Calculated properties

## Sr2PbTiO6 (P4/mmm)
AM05 results
hole eff. mass (directional harmonic avg.): 0.539 m₀
Hill shear modulus: 81.26 GPa
Young's modulus (Voigt–Reuss–Hill average): 206.1 GPa
elastic modulus C11: 286.0 GPa
elastic modulus C12: 79.28 GPa

## Zn3SSeTe (P3m1), biaxially strained by +1.5% in the (0001) plane, cell otherwise fixed
PBE+D3(BJ) results
hole eff. mass (directional harmonic avg.): 0.227 m₀
energy relative to the unstrained structure: 4.463 meV atom⁻¹
average in-plane normal stress (+ tensile, − compressive): 2.023 GPa

## GaAs
PBE+D2 results
hole eff. mass (directional harmonic avg.): 0.089 m₀
expt.: hole mass = 0.51 m_e (300 K)

## Sr2HfSnO6 (Fm-3m)
GGA-PBEsol results
remark: doubtful
hole eff. mass (directional harmonic avg.): 1.157 m₀

## CuTaS3 (Pnma), biaxially strained by +2% in the (001) plane, cell otherwise fixed
optB88-vdW results
hole eff. mass (directional harmonic avg.): 1.243 m₀

## GeCSe4 (C2/m)
GGA-PBEsol results
remark: doubtful
hole eff. mass (directional harmonic avg.): 0.143 m₀

## ordered Hf0.25Ti0.75O2 (Immm), biaxially strained by +2.25% in the (001) plane
GGA-PBEsol results
hole eff. mass (directional harmonic avg.): 2.260 m₀
energy relative to the unstrained structure: 19.34 meV atom⁻¹
average in-plane normal stress (+ tensile, − compressive): 12.48 GPa

## ordered GaSe0.5S0.5 (P63mc), biaxially strained by -1.5% in the (0001) plane
PBE+D3(BJ) results
hole eff. mass (directional harmonic avg.): 0.350 m₀
energy relative to the unstrained structure: 4.433 meV atom⁻¹
average in-plane normal stress (+ tensile, − compressive): -1.936 GPa